boron-doped amorphous silica (4 B per 15 Si, Si₃₀B₈O₇₂ supercell), one N2 molecule, at one cell's bottleneck, in a ring of 7 Si, 3 B and 10 O atoms, centred 2.42 Å from the nearest atom of the undisturbed glass, closest contact N to B 2.66 Å, at the transition state
functional: r2SCAN+rVV10
remark: the glass is a bond-switching model
overall charge on the molecule by Bader partitioning: -0.01 e
intramolecular bond distance: 1.112 angstrom
largest single-atom displacement of the glass network: 0.40 angstrom
deformation energy of the glass: 0.21 eV

amorphous GeS2, one CO2 molecule, at one cell's lowest site, centred 2.67 Å from the nearest atom of the undisturbed glass, closest contact O to Ge 2.52 Å, at rest
functional: r2SCAN+rVV10
remark: a learned potential made the glass
overall charge on the molecule by Bader partitioning: -0.05 e
maximum intramolecular bond length d_max: 1.178 angstrom
largest single-atom displacement of the glass network: 0.42 angstrom
deformation energy of the glass: 0.11 eV

GeSe₂ in the amorphous state, one N2 molecule, single-cell bottleneck, center-to-nearest-atom distance 2.4 Å in the pristine glass, closest approach 2.90 Å between N and Se, evaluated at the transition state
functional: r2SCAN+rVV10
remark: a learned potential made the glass; the top is approximate, as no saddle converged
overall charge on the molecule by Bader partitioning: -0.10 e
intramolecular bond distance: 1.115 angstrom
largest single-atom displacement of the glass network: 1.17 angstrom
deformation energy of the glass: 0.65 eV

GeSe in the amorphous state, one H2O molecule, single-cell bottleneck, center-to-nearest-atom distance 2.62 Å in the pristine glass, closest approach 2.33 Å between H and Se, evaluated at the transition state
functional: r2SCAN+rVV10
remark: a learned potential made the glass
overall charge on the molecule by Bader partitioning: -0.08 e
maximum intramolecular bond length d_max: 0.977 angstrom
largest single-atom displacement of the glass network: 0.46 angstrom
deformation energy of the glass: 0.27 eV

Ga₂O₃ in the amorphous state, one triplet O2 molecule, at rest in the lowest-energy site of one cell, centered 2.59 Å from the nearest atom of the pristine glass, shortest O–O contact 2.58 Å
functional: r2SCAN+rVV10
remark: a learned potential made the glass; the search can miss sites where the gas takes an electron or reacts
overall charge on the molecule by Bader partitioning: -0.07 e
spin moment on the molecule normalized to the free-molecule value: 0.97
intramolecular bond distance: 1.226 angstrom
largest single-atom displacement of the glass network: 0.17 angstrom
deformation energy of the glass: 0.05 eV

amorphous CaMgSi2O6, one triplet O2 molecule, at one cell's lowest site, centred 2.03 Å from the nearest atom of the undisturbed glass, closest contact O to O 2.62 Å, at rest
functional: r2SCAN+rVV10
remark: a learned potential made the glass; bonds of the glass change; the search can miss sites where the gas takes an electron or reacts
overall charge on the molecule by Bader partitioning: -0.07 e
spin moment on the molecule normalized to the free-molecule value: 0.97
intramolecular bond distance: 1.230 angstrom
largest single-atom displacement of the glass network: 0.75 angstrom
deformation energy of the glass: 0.26 eV

a-SiO₂ (normal density, bond-switching model), one HF molecule, at one cell's bottleneck, in a ring of 7 Si and 7 O atoms, centred 2.45 Å from the nearest atom of the undisturbed glass, closest contact H to O 1.62 Å, at the transition state
functional: r2SCAN+rVV10
remark: the glass is a bond-switching model
overall charge on the molecule by Bader partitioning: -0.05 e
intramolecular bond distance: 0.951 angstrom
largest single-atom displacement of the glass network: 0.22 angstrom
deformation energy of the glass: 0.16 eV

TiO₂ in the amorphous state, one triplet O2 molecule, at the transition state in the bottleneck of one cell, centered 1.75 Å from the nearest atom of the unperturbed glass, shortest contact O···O 2.00 Å
functional: r2SCAN+rVV10
remark: a learned potential made the glass; bonds of the glass change; the search can miss sites where the gas takes an electron or reacts; what the saddle joins is unconfirmed; the gas is partly an ion, which semilocal DFT favours; some of the gas's spin passes to the glass; a lower path may be missing; the top is approximate, as no saddle converged
overall charge on the molecule by Bader partitioning: -0.37 e
spin moment on the molecule normalized to the free-molecule value: 0.74
intramolecular bond distance: 1.260 angstrom
largest single-atom displacement of the glass network: 1.23 angstrom
deformation energy of the glass: 2.40 eV

As₂Se₃ in the amorphous state, one CO molecule, energetically preferred site in one glass model, centered 2.7 Å from the nearest atom of the unperturbed network, closest approach C–As at 2.76 Å, guest at rest
functional: r2SCAN+rVV10
remark: a learned potential made the glass
overall charge on the molecule by Bader partitioning: -0.10 e
intramolecular bond distance: 1.143 angstrom
largest single-atom displacement of the glass network: 0.67 angstrom
deformation energy of the glass: 0.10 eV

amorphous Hf2Si2O5N2, one H2O molecule, at one cell's lowest site, centred 2.15 Å from the nearest atom of the undisturbed glass, closest contact H to O 1.29 Å, at rest
functional: r2SCAN+rVV10
remark: a learned potential made the glass; for the intact gas, which may also react with the glass
overall charge on the molecule by Bader partitioning: -0.03 e
maximum intramolecular bond length d_max: 1.068 angstrom
largest single-atom displacement of the glass network: 0.29 angstrom
deformation energy of the glass: 0.74 eV